DFT results

Q: What does r²SCAN+rVV10 give for the band of the antisymmetric stretch of H bonded to Mo and Si (mixed with the symmetric stretch of H bonded to Mo and Si; one mode per cell) at the reacting site after the step SiH2Cl* → SiH2* + Cl* (earlier: SiH2Cl2 dissociates at its bond to Cl) on uncovered (110) face of molybdenum (lateral cell size 1.1 nm²) (remark: the product may have lower forms)?
A: The weight of the assigned motion in the band is 62 %.

Q: What does r²SCAN+rVV10 give for the band of the skeletal bend at CH bonded to two C and Ir (mixed with the bend of CH bonded to two C and Ir; skeletal bend at Ir bonded to two C and 9 Ir; the highest in wavenumber of 4 such; 2 modes per cell) at the reacting site after the step RuCp2 → Ru(C5H5)* + C5H5* on uncovered (111) face of iridium (lateral cell size 1.0 nm²) (remark: the product may have lower forms)?
A: The weight of the assigned motion in the band is 50 %.

Q: What does r²SCAN+rVV10 give for the band of the bend of OH bonded to Si (mixed with the Si-O stretch of OH bonded to Si; the 4th highest in wavenumber of 4 such; one mode per cell) at the reacting site after the step O-H* + Si(nPr)(OMe)3 → O-Si(nPr)(OMe)2* + MeOH on Q³ α-cristobalite SiO<sub>2</sub>(101) surface (4.9 SiOH nm⁻²) (lateral cell size 1.6 nm²) (remark: the product may have lower forms)?
A: The weight of the assigned motion in the band is 30 %.

Q: What does r²SCAN+rVV10 give for the band of the wag of NH2 bonded to Si (one mode per cell) at the reacting site before the step N-H* + SiMe3(NMe2) → N-SiMe3* + HNMe2 on amorphous Si<sub>3</sub>N<sub>4</sub> surface carrying 4.3 × 10¹⁴ NH<sub>2</sub>/cm² and 4.3 × 10¹⁴ NH/cm² (lateral cell size 1.2 nm²) (remark: one small patch, and a learned potential made the glass; less sure, as it couples to atoms that were held)?
A: The weight of the assigned motion in the band is 77 %.

Task: estimate the r²SCAN+rVV10 result for the band of the bend of OH bonded to two Hf (mixed with the motion of the slab's own bonds; the 5th highest in wavenumber of 5 such; one mode per cell) at the reacting site before the step O-H* + RuCp2 → O-Ru(C5H5)* + CpH on hydroxylated monoclinic HfO2(-111), with 2.3 terminal OH and 2.3 bridging OH per nm² (1.3 nm² cell).
Answer: weight of the assigned motion in the band 62 %

Task: estimate the r²SCAN+rVV10 result for the band of the bend of OH bonded to two Zn (mixed with the bend of OH bonded to Ga and In; the lower in wavenumber of 2 such; one mode per cell) at the reacting site after the step O-H* + O-WF5* → (O)2WF4* + HF (earlier: WF6 binds at O-H and loses F as HF) on amorphous InGaZnO<sub>4</sub> with 6.9 OH/nm² (lateral cell size 1.2 nm²) (remark: one small patch, and a learned potential made the glass; the product may have lower forms).
Answer: weight of the assigned motion in the band 71 %

Task: estimate the r²SCAN+rVV10 result for the band of the antisymmetric deformation of CH3 bonded to O (mixed with the umbrella of CH3 bonded to O; 4 modes per cell) at the reacting site after the step O-H* + SiPh(OMe)3 → O-SiPh(OMe)2* + MeOH on hydroxylated (0001) surface of α-Al<sub>2</sub>O<sub>3</sub> at a bridging OH coverage of 15.3 nm⁻² (lateral cell size 1.4 nm²) (remark: the product may have lower forms).
Answer: weight of the assigned motion in the band 75 %

Q: What does r²SCAN+rVV10 give for the band of the torsion of CH3 bonded to N (the higher in wavenumber of 2 such; 6 modes per cell) at the reacting site after the step Ta(NMe2)5 → Ta(NMe2)4* + NMe2* on bare Ru(0001) (1.0 nm² cell) (remark: the product may have lower forms)?
A: The weight of the assigned motion in the band is 77 %.

Q: What does r²SCAN+rVV10 give for the band of the bend of OH bonded to Si (mixed with the Si-O stretch of OH bonded to Si; motion of the slab's own bonds; 5 modes per cell) at the reacting site after the step O-H* + HfCl4 → O-HfCl3* + HCl on Si(111), with one OH on each top Si atom (1.2 nm² cell) (remark: an idealized termination; the product may have lower forms)?
A: The weight of the assigned motion in the band is 47 %.

Q: What does r²SCAN+rVV10 give for the band of the umbrella of CH3 bonded to N (mixed with the antisymmetric deformation of CH3 bonded to Si; 2 modes per cell) at the reacting site after the step SiMe3(NMe2) → SiMe3* + NMe2* on Ga<sub>2</sub>O<sub>3</sub>(010) (β phase, clean surface) (lateral cell size 1.4 nm²) (remark: the product may have lower forms)?
A: The weight of the assigned motion in the band is 69 %.